Simulation summary

| Formula | Space group | System | Functional | Remark | Result |
|---|---|---|---|---|---|
| orthorhombic MgGeN2 | Pna21, orthorhombic | substitutional vanadium on the magnesium site, 1 of 8 replaced | rSCAN | - | total spin magnetic moment of the cell 3 μB; largest local magnetic moment (spin contribution) 2.482 μB |
| YPd4Sb2 | P42/mnm | (001) surface, 10.8 Å film | DFT-PBEsol | - | surface energy per unit area 1.33 J/m2 |
| SnSi2As4 | P-42m, tetragonal | neutral arsenic vacancy defect, 28 atoms/cell | DFT (LDA) | - | computed ε(lowest unoccupied) − ε(highest occupied) 0.000 eV |
| TaWCr2 | Fm-3m, cubic | (1 1 0) surface plane, slab thickness = 4.3 Å | DFT-PBEsol | - | surface energy per unit area 3.21 J/m2 |
| K4Ta3BiO12 | Im-3m | neutral O vacancy (next to 2 Ta), 40-atom cell, from the pure elements | DFT-r2SCAN | doubtful: the cell's symmetry or starting geometry may have kept it from a lower structure | formation energy E_f 3.99 eV |
| SrAu2Cu | R-3m, rhombohedral | substitutional silver on the copper site, 1 of 8 replaced | PET-OMat-S (machine-learned potential) | - | ΔE_sub -0.03 eV |
| Sb2OS2 | Cmc21, orthorhombic | (1 1 0) surface plane, slab thickness = 11.1 Å | DFT-PBEsol | - | IP 5.61 eV |
| Ni6SiS2 | I4mm, tetragonal | (1 0 0) surface plane, slab thickness = 6.9 Å | HISS | - | E_vac − EF 5.01 eV |